At the MACE-MPA-0 (machine-learned potential) level, V6PtPd (P4/mmm) (ε_biax = -1% in the (001) plane) shows a cell volume per atom of 13.7 Å^3/atom.